We ran HSE06 on a complex of N-site C and an interstitial H atom (C_N–Hᵢ) in cubic BN (F4̄3m, No. 216) (charge -1, spin 1/2, about Cs symmetry, nucleus: N with 4 B at 1.54 to 1.58 Å, 3.65 Å from the atom with the most spin) (remark: this charge is never the stable one) and found that its ¹⁴N isotropic hyperfine coupling constant is 18.1 MHz, its ¹⁴N anisotropic hyperfine constant b (A∥ = a + 2b) is 0.63 MHz, its ¹⁴N nuclear quadrupole coupling constant is -0.44 MHz, its η_Q is 0.05, its local spin population from Voronoi analysis is 0.016 electrons and its s-projected spin magnetization within the atom's PAW sphere is 0.005 electrons. We ran HSE06 on a complex of Al-site Ca and Al-site Zn (Ca_Al–Zn_Al) in 2H-AlN (charge 0, spin 1, about C1 symmetry, nucleus: N with 3 Al at 1.90 to 1.94 Å and 1 Ca at 2.23 Å, with the most spin) and found that its ¹⁴N isotropic hyperfine coupling constant is 11.4 MHz, its ¹⁴N anisotropic hyperfine constant b (A∥ = a + 2b) is 17.8 MHz, its ¹⁴N nuclear quadrupole coupling constant is 5.17 MHz, its η_Q is 0.01, its local spin population from Voronoi analysis is 0.751 electrons and its s-projected spin magnetization within the atom's PAW sphere is 0.018 electrons.